Computed values

When Li8NbO6 (P-1) is calculated with r²SCAN, the shear modulus G is 67 GPa and the Young's modulus E is 166 GPa.
We ran HSE on rhombohedral MoSn2La12KO24 (R-3) and found that its computed energy gap is 2.50 eV.
When orthorhombic Li2GeSe3 (Cmc21) is calculated with r²SCAN, the incompressibility is 28 GPa.
When the tetragonal AuPt4Fe5 (001) surface (P4/mmm) is calculated with RPBE, the RPBE adsorption energy of O is 0.17 eV.
We ran r²SCAN on cubic Zn3Rh4V (Im-3m) and found that its cell volume per atom is 13.3 Å³/atom.
We ran r²SCAN on monoclinic Y2La4O9 (C2/m) and found that its formation enthalpy is -3.72 eV per atom.
We ran HSE on La6MoO12 (R-3) and found that its cell volume per atom is 15.9 Å³/atom.
We ran optB88-vdW on cubic ZnPdTi6 (Pm-3) and found that its formation enthalpy is -0.25 eV per atom.
We ran r2SCANh on rhombohedral PtGe23N32 (R-3m) and found that its computed energy gap is 3.22 eV.
We ran HSE on rhombohedral GePH4Cl3 (R3m) and found that its computed direct band gap is 2.64 eV.
We ran HSE on trigonal Al14Mg3O24 (P-3m1) and found that its computed energy gap is 6.66 eV.
When tetragonal Sn15Al32Te16Se (P-4) is calculated with HSEsol, the cell volume per atom is 29.4 Å³/atom.
We ran r²SCAN on monoclinic IrMgO4 (P21/c) and found that its magnetic moment per atom is 0.00 Bohr magnetons per atom.
We ran r²SCAN on SrLa2Al3O9 (P-3m1) and found that its density is 6.00 g/cm3, its ΔE vs. competing phases is 28 meV atom⁻¹, its cohesive energy (E_coh) is 6.43 eV per atom and its DOS(EF) is 0.37 per eV per atom.
We ran RPBE on the (0001) surface of Mg2MoB4 (R-3m) (slab: large) and found that its RPBE adsorption energy of Cl is -1.54 eV, its E_ads of OH (RPBE) is -1.55 eV and its RPBE adsorption energy difference ΔE_Cl − ΔE_OH is 0.01 eV.
We ran r²SCAN on trigonal Ti15Na2N18 (P-31m) and found that its formation enthalpy is -1.73 eV per atom.
We ran HSE on triclinic W6OsTiBa16O40 (P1) and found that its computed direct band gap is 2.04 eV, its computed fundamental gap including spin–orbit effects is 1.89 eV, its density is 7.02 g/cm3 and its ΔE vs. competing phases is 10 meV atom⁻¹.
We ran r²SCAN on monoclinic Nb8Sr3CsO16 (P21/m) and found that its magnetic moment per atom is 0.00 Bohr magnetons per atom.
When monoclinic ScBiLaKO6 (Pc) is calculated with r²SCAN, the magnetic moment per atom is 0.00 Bohr magnetons per atom.
When Zn2Ti5N4 (P-3m1) is calculated with r²SCAN, the incompressibility is 188 GPa.
We ran r²SCAN on monoclinic W2BiLaO9 (P21/c) (spin-restricted) and found that its formation enthalpy is -2.48 eV per atom.
When orthorhombic SrCaS2O8 (Pmmn) (gap: HSE06, wavelength: 589, thickness: 500) is calculated with r2SCAN with independent particles and HSE06's gap, where absorption reaches 1 per μm (remark: 0.99 eV above the gap), the absorption onset (α = 1 μm⁻¹) is 8.79 eV.
When orthorhombic Ir2Ru4Pt3Mg3O24 (Immm) is calculated with r²SCAN, the density is 7.95 g/cm3 and the cohesive energy (E_coh) is 4.86 eV per atom.
We ran r2SCAN+rVV10 on hexagonal WB2S4 (P-6m2) and found that its formation enthalpy is -0.64 eV per atom.